{"formula": "complex of one oxygen vacancy and 2 hydrogen atoms near the a-Al2O3/a-In3GaZn2O8 interface", "case": "2.6 Å into the amorphous In3GaZn2O8 from interface 1", "xc": "TASK", "remark": "one site in one model; the glass itself may hold the carrier; the passivant doesn't stay bonded at the defect; the defect moves or rebonds away from this site; includes a wider rearrangement of the stack; an unsure charge correction; the same calculation in HSE06 missed its lab check", "thermodynamic transition level ε(+4/+2) relative to the valence band maximum of amorphous In3GaZn2O8 [eV]": 0.65}
{"formula": "near-interface oxygen vacancy in a-HfO2/a-In3GaZn2O8", "case": "0.5 Å into the amorphous In3GaZn2O8 from interface 2", "xc": "HISS", "remark": "one site in one model; one charge is only metastable; the glass itself may hold the carrier; the defect moves or rebonds away from this site; a lower structure may be missing; the same calculation in HSE06 missed its lab check", "thermodynamic transition level ε(+2/0) relative to the valence band maximum of amorphous In3GaZn2O8 [eV]": 3.71}